Computed values

SnSi3O8 (space group Immm); PBEsol; volume 9 Å³ per atom
LaScO3 (space group R32); PBEsol; formation energy -3.5 eV per atom
ZnCd2MgSe4 (space group Amm2), [100] axis strained uniaxially by -3.6%; PBEsol; lowest optical phonon at the zone centre (negative if imaginary) 30.46 cm⁻¹
MoNbHf2N4 (space group P-6m2); PET-OMAD-S (machine-learned potential); formation energy -1.3 eV per atom